crystal; case; method; remark; result
pristine (-111) facet of m-ZrO2; "N atom (bonded to 2 C and Hf, and to Zr of the surface; one of 2 alike) of intact adsorbed HfCp(NMe2)3, coverage 0.75 × 10¹⁴ cm⁻²"; HSE06 ΔSCF on r2SCAN+rVV10 geometries; not checked against measurements; core-level N 1s binding-energy shift (relative to N bonded to 2 C and Hf in gaseous HfCp(NMe2)3, a mean over 3 such atoms) -0.01 eV
reaction Rh(acac)(cod)(g) + 67/2 O3(g) → Rh(s) + 13 CO2(g) + 67/2 O2(g) + 19/2 H2O(g); acac: acetylacetonate, cod: 1,5-cyclooctadiene; RPBE//rev-vdW-DF2; this method missed its lab check, putting depositions too far uphill; "electronic reaction energy -118.09 eV; reaction free energy with each gas at 1 bar (200 °C) -132.71 eV; reaction free energy with each gas at 1 bar (300 °C) -135.86 eV; reaction free energy with each gas at 1 bar (400 °C) -138.92 eV"